Computed values

H3PO4-induced Hf–O bond scission in Hf(OH)3-OSi(OH)3 (a cluster representing hafnium silicate) in water, microsolvated by 3 additional H2O, etchant at 1 M, associative route (new group binds the metal first), not the lowest identified; LC-ωPBE-D3(BJ)/SMD//B3LYP-D4 (remark: this method missed its lab check; the metal has fewer neighbors than in many solids, so may react far more easily than its film; the metal may hold too few waters; ωB97M-V's barriers on metals are below measured ones; forms with a further bridge, which can be much lower, were left out); maximum Gibbs energy rise from the reactants or any minimum to a later transition state at 25 °C 60.1 kJ mol⁻¹
aqueous-phase rupture of the Si–O linkage in Si(OSiH3)F2-OSiH3, a cluster mimicking SiO2, by HF2⁻ in the presence of NH4⁺, explicit solvation by 3 extra waters, 1 molar etchant in preassociated form, associative channel, distinct from the lowest channel identified; PBE0-D3(BJ)/SMD//B3LYP-D4 (remark: this method missed its lab check); maximum Gibbs energy rise from the reactants or any minimum to a later transition state at 25 °C 43.0 kJ mol⁻¹
the aqueous cleavage of the Ge-Cl bond of Ge(OH)3-Cl by water, 3 further explicit waters, in pure water, an alternative to the lowest path found, associative path; ωB97M-V/SMD//B3LYP-D4 (remark: this method missed its lab check); maximum Gibbs energy rise from the reactants or any minimum to a later transition state at 25 °C 28.6 kJ mol⁻¹
Si-O bond breaking by HF + H3O⁺ (aqueous, SiO_xN_y cluster model SiF3-OSi(NH2)3), 3 more waters included explicitly, 1 mol dm⁻³ etchant with its components already associated, proceeds associatively; PBE0-D3(BJ)/SMD//B3LYP-D4 (remark: this method missed its lab check); maximum Gibbs energy rise from the reactants or any minimum to a later transition state at 25 °C 38.7 kJ mol⁻¹; decadic logarithm of the Eyring–Polanyi rate per bond in s⁻¹ at 25 °C with the pre-formed etchant complex at 1 mol dm⁻³ 6.0
Ge-O bond-breaking step for Ge (cluster model Ge(GeH3)3-OH) reacting with HF in water, 1 M etchant, +3 explicit H2O, direct reaction, no adduct formed; LC-ωPBE-D3(BJ)/SMD//B3LYP-D4 (remark: this method missed its lab check); maximum Gibbs energy rise from the reactants or any minimum to a later transition state at 25 °C 74.4 kJ mol⁻¹; log10 of the per-bond transition state theory rate in s⁻¹ at 25 °C in 1 M etchant -0.2
Si–N bond-breaking step in wet etching of silicon nitride by aqueous H3PO4 (SiF-NH at one corner of a Si4(NH)6 cage cluster, H at the others), with 3 extra explicit water molecules and 1 M etchant, via an associative route other than the lowest route identified; ωB97M-V/SMD//B3LYP-D4 (remark: this method missed its lab check; ωB97M-V's Si-N barriers are far below those from measured etch rates); maximum Gibbs energy rise from the reactants or any minimum to a later transition state at 25 °C 29.0 kJ mol⁻¹
aq. HO2⁻ oxidation of SiHF2-SiH3 (Si-Si bond, Si cluster model), 3 additional explicit waters, etchant concentration 1 mol L⁻¹, via a stepwise oxidation mechanism, not the lowest route located; DLPNO-CCSD(T)/CBS//B3LYP-D4 plus ωB97M-V/SMD solvation (remark: this method missed its lab check; rough, as a constrained structure stands in for a saddle); maximum Gibbs energy rise from the reactants or any minimum to a later transition state at 25 °C 73.6 kJ mol⁻¹
H2SO4-aided aqueous reaction of water with the SiO2 model cluster Si(OSiH3)2F-OSiH3 that breaks the Si–O bond, 3 more waters included explicitly, 1 mol dm⁻³ etchant with its components already associated, proceeds associatively; ωB97M-V/C-PCM//B3LYP-D4 (remark: this method missed its lab check); maximum Gibbs energy rise from the reactants or any minimum to a later transition state at 25 °C 81.4 kJ mol⁻¹; decadic logarithm of the Eyring–Polanyi rate per bond in s⁻¹ at 25 °C with the pre-formed etchant complex at 1 mol dm⁻³ -1.5
aqueous cleavage of the Si-Si bond of Si(OSiH3)(SiH3)(OH)-SiH3 (a cluster model of silicon with oxygen) by water, +3 explicit H2O, pure H2O, associative, not the lowest path found; ωB97M-V/SMD//B3LYP-D4 (remark: this method missed its lab check); maximum Gibbs energy rise from the reactants or any minimum to a later transition state at 25 °C 90.6 kJ mol⁻¹
aqueous Sc-O scission with the HF/H3O⁺ pair as the etchant (ScF2(H2O)-OSc(OH)2(H2O) cluster for Sc2O3), etchant conc. 1 M, its parts pre-associated, 3 added explicit waters, alternate to the lowest path located, metal takes up the entering group first; ωB97M-V/SMD//B3LYP-D4 (remark: this method missed its lab check; the metal has fewer neighbors than in many solids, so may react far more easily than its film; the metal may hold too few waters; ωB97M-V's barriers on metals are below measured ones; forms with a further bridge, which can be much lower, were left out); maximum Gibbs energy rise from the reactants or any minimum to a later transition state at 25 °C 51.4 kJ mol⁻¹
the aqueous cleavage of the Si-N bond of Si(NHSiH3)2(OH)-NHSiH3 (a cluster model of silicon nitride) by NH3, 3 further explicit waters, etchant at 1 mol/L, an alternative to the lowest path found, associative path; ωB97M-V/SMD//B3LYP-D4 (remark: this method missed its lab check; ωB97M-V's Si-N barriers are far below those from measured etch rates); maximum Gibbs energy rise from the reactants or any minimum to a later transition state at 25 °C 100.4 kJ mol⁻¹
the aqueous cleavage of the B-O bond of B(OH)2-OSi(OH)3 (a cluster model of borosilicate glass) by NH2OH (by its O), 3 further explicit waters, etchant at 1 mol/L, an alternative to the lowest path found, associative path; ωB97M-V/C-PCM//B3LYP-D4 (remark: this method missed its lab check); maximum Gibbs energy rise from the reactants or any minimum to a later transition state at 25 °C 71.1 kJ mol⁻¹